{"formula": "Cu(acac)2/CH3CH(CH3)OH thermal ALD process for Cu on Cu(111)", "case": "doses: 10 Pa for 2 s then 100 Pa for 10 s, with 5 s purges, acac: acetylacetonate", "xc": "a mean-field microkinetic model on RPBE//rev-vdW-DF2 (worse than guessing on published processes)", "remark": "this model missed its lab check; the precursor already loosens a ligand as it lands; the model has no sink for the precursor's carbon, so any that stays limits growth; no growth of Cu; that may be false, as this functional puts deposition too far uphill", "net GPC (Cu, 100 °C) [atoms/nm²]": 0.00, "net GPC (Cu, 200 °C) [atoms/nm²]": 0.00, "net GPC (Cu, 300 °C) [atoms/nm²]": 0.00, "net GPC (Cu, 400 °C) [atoms/nm²]": 0.00}